First-principles data

PBEsol ΔSCF on r²SCAN+rVV10 geometries gives a surface Hf atom (bonded to 6 O; 1.5 Å below the adsorbate-free surface's top heavy atom) beside the adsorbed product of the step O-H* + (O)2Hf(C5H5)(NMe2)* → (O)3Hf(C5H5)* + HNMe2 (earlier: HfCp(NMe2)3 binds at O-H and loses NMe2 as HNMe2, then the grafted group loses NMe2 as HNMe2 to another O-H) on ($\bar{1}$11)-oriented monoclinic HfO$_{2}$ after surface hydroxylation (2.3 × 10¹⁴ terminal and 2.3 × 10¹⁴ bridging OH groups/cm²) (adsorbed at a surface density of 0.76 × 10¹⁴ per cm²) (remark: its lab check passed, but had no case like this; its calibration, in a metal, may not carry over; the product may have lower forms; less sure for a transition metal in a compound) a core-level Hf 4f7/2 binding energy (from the vacuum level of the adsorbate-free surface, calibrated to one measured line) of 21.33 eV. r²SCAN-D4//PBE0-D3(BJ) predicts that the gas-phase reaction Mo(PhEt)(CO)3 → Mo(PhEt)(CO)2 + CO (PhEt: ethylbenzene) (remark: this method missed its lab check) has a bond dissociation enthalpy at 298 K of 244.1 kJ/mol. rev-vdW-DF2 gives the decomposition of chemisorbed or physisorbed CH$_{3}$C(C)CH$_{3}$ to surface-bound CH$_{3}$C(C)CH$_{2}$ and H on Al/Ni-terminated NiAl(110) (remark: this method missed its lab check; the surface itself rearranges) an activation barrier from the adsorbed reactant of 1.14 eV. RPBE//rev-vdW-DF2 predicts that the reaction cyclo[CH2CH2CH2CH2CH2]* → cyclo[CH2CH2CH2CH2CH]* + H* on N-terminated ε-TaN(10-11) (remark: not checked against measurements) has a reaction energy (each species adsorbed separately) of -0.56 eV.